DFT results

| Compound | Space group | System | Functional | Result |
|---|---|---|---|---|
| CaZnSn2As4 | I-4 | (100) surface | r2SCAN+rVV10 | ionization potential 4.89 eV |
| monoclinic O4 Pt1 Sn1 | P2/m | - | r²SCAN | crystal density 9.10 g/cm³; energy above the lowest-energy combination of other phases 27 meV atom⁻¹; atomisation energy per atom 4.60 eV/atom |
| orthorhombic As2 Pt1 Sr2 | Immm | - | r²SCAN | crystal density 6.93 g/cm³; energy above the lowest-energy combination of other phases 31 meV atom⁻¹; atomisation energy per atom 4.19 eV/atom; N(EF) 0.02 per eV per atom |
| tetragonal Ca1 O8 V2 Zr1 | I4̄m2 | - | HSE06 | HSE06 lattice thermal conductivity along the most conductive direction at room temperature 6.45 W m-1 K-1 |
| Bi4Si3O12 | I-43d | - | HSE06 | highest Γ-point phonon frequency without LO–TO splitting (HSE06) 992 cm-1; integrated molar absorption coefficient of the strongest IR line at the HSE06 level 6847 km/mol per formula unit; summed intensity of all IR-active modes per unit volume with the HSE06 hybrid functional 69.20 km/mol per Å³; strongest IR line intensity normalized to the sum of all IR intensities, calculated with HSE06 36 %; strongest IR-active phonon frequency from the HSE06 hybrid functional 886 cm-1 |
| spinel Cu2GeO4 | I41/amd | - | r2SCAN+U | calculated Kane energy at the minimum direct band gap 0.00 eV; calculated blueshift of the optical absorption onset from the electronic band gap 0.06 eV; birefringence at 589 nm 0.488; n(589 nm) 2.40 |
| zircon-type LuVO₄ | - | - | BSE on r2SCAN | X-ray linear dichroism (XLD) at the oxygen K edge 1.54 Mb; E_CBM − E_peak for the first O K-edge XANES peak (BSE) 2.3 eV |
| orthorhombic Ca1 Se4 Y3 | Cmmm | - | r2SCAN+rVV10 | crystal density 5.39 g/cm³; energy above the lowest-energy combination of other phases 13 meV atom⁻¹; atomisation energy per atom 5.36 eV/atom; N(EF) 0.42 per eV per atom |
| orthorhombic N2 Pr1 Ti1 | Pmmn | - | r²SCAN | crystal density 6.57 g/cm³; energy above the lowest-energy combination of other phases 46 meV atom⁻¹; N(EF) 0.37 per eV per atom |
| rhombohedral Fe1 Ni2 O6 Sb1 | R3 | - | r2SCAN+U | calculated smallest direct band-gap energy Eg,dir 2.38 eV; calculated fundamental gap including spin–orbit effects 2.34 eV |
| orthorhombic Al2 S1 Se2 | Imm2 | temperature: 300, mass of: S, mass: 79.0 | Boltzmann equation in r2SCAN, with S's mass set to 79 | κl,avg (300 K, BTE, r2SCAN, mass of one element modified) 10.74 W m-1 K-1; lattice thermal conductivity along the most conductive direction at room temperature (BTE, r2SCAN, atomic mass of one element changed) 16.13 W m-1 K-1; minimum over directions of the lattice thermal conductivity κl at room temperature from r2SCAN Boltzmann transport with mass substitution on one element 7.36 W m-1 K-1; κL,max/κL,min at room temperature (r²SCAN, BTE, mass of one element modified) 2.19; isotopically pure average lattice thermal conductivity at room temperature (r2SCAN, BTE, one element's mass changed) 11.14 W m-1 K-1; average frequency-normalised phonon broadening at room temperature from Boltzmann transport in r2SCAN with a modified mass for one element 0.87 % |
| monoclinic Hf2 K2 S5 | C2/c | - | HSE06 | calculated band-gap energy 3.07 eV |
| monazite-type PbSeO₄ | - | (0 1 1) face | r²SCAN | specific surface energy 0.27 J/m² |
| tetragonal Au2 Ca1 Mg4 | P4₂/mnm | - | r²SCAN | E_form -0.52 eV/atom |
| monoclinic Ag2 Cd1 S3 Se1 Si1 | Cm | - | r²SCAN | ε∞ (r2SCAN) 6.20 |
| rhombohedral B2 Ba1 O6 Pb1 | R3̄ | - | HSE06 | calculated band-gap energy 3.55 eV |